Computed values

compound, space group, functional, result
Bi3Zr5N, P63/mcm, r²SCAN, unscreened Drude ħω_p 2.57 eV; minimum Drude plasma frequency over polarization directions 1.80 eV; ħω of the lowest plasmon 16.85 eV; solar absorptance of an opaque sample 44 %; luminous transmittance T_lum for a 10 nm thin film 23 %; hyperbolic window width 0.00 eV
Cr2Rh3, I4/mmm, r²SCAN, unscreened Drude ħω_p 4.22 eV; ħω of the lowest plasmon 9.59 eV; −ε1/ε2 at 633 nm 0.51; solar absorptance of an opaque sample 29 %; luminous transmittance T_lum for a 10 nm thin film 15 %; average interband contribution to Im(ε) in the 800–2500 nm range 80
Zn2Rh5GeB2, P4/mbm, r²SCAN, unscreened Drude ħω_p 2.88 eV; minimum Drude plasma frequency over polarization directions 2.47 eV; ħω of the lowest plasmon 21.60 eV; solar absorptance of an opaque sample 47 %; luminous transmittance T_lum for a 10 nm thin film 25 %; hyperbolic window width 0.00 eV
SrNi6Ga4, P-6m2, r²SCAN, unscreened Drude ħω_p 3.48 eV; minimum Drude plasma frequency over polarization directions 3.22 eV; ħω of the lowest plasmon 14.19 eV; −ε1/ε2 at 633 nm 0.32; solar absorptance of an opaque sample 40 %; luminous transmittance T_lum for a 10 nm thin film 28 %
Y6GeSe5, C2/m, r²SCAN, unscreened Drude ħω_p 4.56 eV; minimum Drude plasma frequency over polarization directions 4.33 eV; ħω of the lowest plasmon 1.86 eV; extent of the optically clear region above the plasmon energy 0.00 eV; solar absorptance of an opaque sample 47 %; luminous transmittance T_lum for a 10 nm thin film 70 %
AlRh2Mg4Si, P-6m2, r²SCAN, unscreened Drude ħω_p 5.44 eV; minimum Drude plasma frequency over polarization directions 1.88 eV; ħω of the lowest plasmon 15.23 eV; solar absorptance of an opaque sample 42 %; luminous transmittance T_lum for a 10 nm thin film 29 %; hyperbolic window width 0.19 eV
Zn3MgSc4, R-3m, r²SCAN, unscreened Drude ħω_p 3.34 eV; ħω of the lowest plasmon 12.92 eV; solar absorptance of an opaque sample 47 %; luminous transmittance T_lum for a 10 nm thin film 27 %; hyperbolic window width 0.00 eV; average interband contribution to Im(ε) in the 800–2500 nm range 15
InLa6Se5, C2/m, r2SCAN+rVV10, unscreened Drude ħω_p 3.24 eV; minimum Drude plasma frequency over polarization directions 3.06 eV; ħω of the lowest plasmon 11.35 eV; solar absorptance of an opaque sample 57 %; luminous transmittance T_lum for a 10 nm thin film 54 %; hyperbolic window width 0.00 eV
Ga4Au2Sc3, C2/m, r²SCAN, unscreened Drude ħω_p 3.18 eV; minimum Drude plasma frequency over polarization directions 2.63 eV; ħω of the lowest plasmon 13.42 eV; solar absorptance of an opaque sample 44 %; luminous transmittance T_lum for a 10 nm thin film 24 %; hyperbolic window width 0.00 eV
ZrIrGa, P-62m, r²SCAN, unscreened Drude ħω_p 3.52 eV; minimum Drude plasma frequency over polarization directions 2.48 eV; ħω of the lowest plasmon 17.28 eV; solar absorptance of an opaque sample 48 %; luminous transmittance T_lum for a 10 nm thin film 19 %; hyperbolic window width 0.00 eV
Ga2Pd4MgY, R-3m, r²SCAN, unscreened Drude ħω_p 6.15 eV; minimum Drude plasma frequency over polarization directions 5.43 eV; ħω of the lowest plasmon 13.00 eV; −ε1/ε2 at 633 nm 1.4; solar absorptance of an opaque sample 31 %; luminous transmittance T_lum for a 10 nm thin film 51 %
Pt4SrSi4, I4/m, r²SCAN, unscreened Drude ħω_p 2.85 eV; ħω of the lowest plasmon 17.44 eV; solar absorptance of an opaque sample 58 %; luminous transmittance T_lum for a 10 nm thin film 33 %; hyperbolic window width 0.00 eV; average interband contribution to Im(ε) in the 800–2500 nm range 9.4